Simulation summary

* amorphous SiO<sub>2</sub> with 4.1×10¹⁴ OH/cm², bis(ethylcyclopentadienyl)ruthenium adsorbed on a full inhibitor layer of benzotriazole (bound by benzotriazole + OH* → C6H4N3* + H2O; 2.1 per nm²), less one molecule per cell,, supercell area of 1.45 nm²: r2SCAN+rVV10 (remark: not checked against measurements; a better pose may have been missed; one patch of a glass that a learned potential made; the reference layer relaxed to a lower form; the slab has a lower form) energy of molecular adsorption, with negative values meaning bound -0.88 eV